Calculated properties

orthorhombic Rb3Zr2I7 (Amm2)
functional: r2SCAN+rVV10
maximum local moment m_max: 0.33 μ_B
magnetization: 0.02 T
lowest energy among non-FM spin configurations, referenced to FM: 316 meV per magnetic atom

orthorhombic Re3MnIr4 (Pmm2)
functional: DFT (r2SCAN)
maximum local moment m_max: 3.05 μ_B
magnetization: 0.00 T
abs(P(EF)): 0.00 %
lowest energy among non-FM spin configurations, referenced to FM: -40 meV per magnetic atom

Y2Ni2I (P63/mmc)
functional: DFT (r2SCAN)
remark: the magnetic order is undecided
maximum local moment m_max: 0.10 μ_B
magnetization: 0.01 T
abs(P(EF)): 24 %
lowest energy among non-FM spin configurations, referenced to FM: 1 meV per magnetic atom

CoNiPt2 (P4/mmm)
functional: DFT (r2SCAN)
maximum local moment m_max: 2.22 μ_B
magnetization: 0.83 T
abs(P(EF)): 59 %
lowest energy among non-FM spin configurations, referenced to FM: 45 meV per magnetic atom

cubic Ca6MnCu22 (Fm-3m)
functional: DFT (r2SCAN)
remark: the magnetic order is undecided
maximum local moment m_max: 4.11 μ_B
magnetization: 0.11 T
abs(P(EF)): 5 %

Ca(O2)2 (I4/mmm)
functional: DFT (r2SCAN)
maximum local moment m_max: 0.34 μ_B
magnetization: 0.36 T
abs(P(EF)): 100 %
lowest energy among non-FM spin configurations, referenced to FM: 5 meV per magnetic atom

monoclinic NiCoTe4 (P2/m)
functional: DFT (r2SCAN)
maximum local moment m_max: 0.64 μ_B
magnetization: 0.00 T
abs(P(EF)): 0.00 %
lowest energy among non-FM spin configurations, referenced to FM: -12.1 meV per magnetic atom

tetragonal Co5Au2Ga2 (I4/mmm)
functional: DFT (r2SCAN)
remark: the magnetic order is undecided
maximum local moment m_max: 2.19 μ_B
magnetization: 0.82 T
abs(P(EF)): 35 %
lowest energy among non-FM spin configurations, referenced to FM: 1 meV per magnetic atom

orthorhombic BaLa3Ga4 (Pmmn)
functional: r2SCAN+rVV10
maximum local moment m_max: 0.06 μ_B
magnetization: 0.01 T
abs(P(EF)): 17 %

orthorhombic Ti4SiB6 (Cmmm)
functional: DFT (r2SCAN)
remark: the magnetic order is undecided
maximum local moment m_max: 0.15 μ_B
magnetization: 0.06 T
abs(P(EF)): 10 %
lowest energy among non-FM spin configurations, referenced to FM: 0.0 meV per magnetic atom

rhombohedral MgMnO2 (R-3m)
functional: r2SCAN+U
maximum local moment m_max: 4.24 μ_B
magnetization: 0.00 T
lowest energy among non-FM spin configurations, referenced to FM: -43 meV per magnetic atom

rhombohedral Mg3Ni(O2)4 (R-3)
functional: r2SCAN+U
maximum local moment m_max: 1.67 μ_B
magnetization: 0.00 T
lowest energy among non-FM spin configurations, referenced to FM: -11 meV per magnetic atom

tetragonal FeTiN2 (P4/nmm)
functional: DFT (r2SCAN)
maximum local moment m_max: 3.37 μ_B
magnetization: 0.00 T
abs(P(EF)): 0.00 %
lowest energy among non-FM spin configurations, referenced to FM: -70 meV per magnetic atom

triclinic Sr7Ru12O36(O2)2 (P-1)
functional: DFT (r2SCAN)
maximum local moment m_max: 1.41 μ_B
magnetization: 0.00 T
lowest energy among non-FM spin configurations, referenced to FM: -202 meV per magnetic atom

VMoTc2 (Fm-3m)
functional: DFT (r2SCAN)
maximum local moment m_max: 0.49 μ_B
magnetization: 0.08 T
abs(P(EF)): 42 %
lowest energy among non-FM spin configurations, referenced to FM: 5 meV per magnetic atom

Mn3Sc2Te3O18 (R32)
functional: r2SCAN+rVV10
remark: the magnetic order is undecided
maximum local moment m_max: 2.41 μ_B
magnetization: 0.12 T
lowest energy among non-FM spin configurations, referenced to FM: -5 meV per magnetic atom

triclinic V48Ga15BC15O (P1)
functional: DFT (r2SCAN)
maximum local moment m_max: 0.31 μ_B
magnetization: 0.00 T
abs(P(EF)): 1 %

triclinic GdSnI8O23Cl (P1)
functional: r2SCAN+rVV10
remark: the magnetic order is undecided
maximum local moment m_max: 6.84 μ_B
magnetization: 0.15 T
lowest energy among non-FM spin configurations, referenced to FM: 0.0 meV per magnetic atom

Sr2Th2FeIr5 (C2/m)
functional: DFT (r2SCAN)
maximum local moment m_max: 3.04 μ_B
magnetization: 0.00 T
abs(P(EF)): 0.00 %
lowest energy among non-FM spin configurations, referenced to FM: -5 meV per magnetic atom

tetragonal Cr2CoB2 (P4/mbm)
functional: DFT (r2SCAN)
maximum local moment m_max: 1.73 μ_B
magnetization: 1.21 T
abs(P(EF)): 47 %
lowest energy among non-FM spin configurations, referenced to FM: 42 meV per magnetic atom

tetragonal Ba3CaLaFe5O13 (P4/mmm)
functional: r2SCAN+U
maximum local moment m_max: 3.87 μ_B
magnetization: 0.00 T
lowest energy among non-FM spin configurations, referenced to FM: -252 meV per magnetic atom

cubic CeMn7Pt24 (Pm-3m)
functional: DFT (r2SCAN)
maximum local moment m_max: 4.13 μ_B
magnetization: 0.78 T
abs(P(EF)): 17 %
lowest energy among non-FM spin configurations, referenced to FM: 14 meV per magnetic atom

WC-type TaC (P-6m2)
functional: DFT (r2SCAN)
maximum local moment m_max: 0.26 μ_B
magnetization: 0.33 T
abs(P(EF)): 10 %

monoclinic Mg7Mn8Sc4O21 (C2/m)
functional: hybrid DFT (HSE06)
maximum local moment m_max: 4.14 μ_B
magnetization: 0.00 T
lowest energy among non-FM spin configurations, referenced to FM: -51 meV per magnetic atom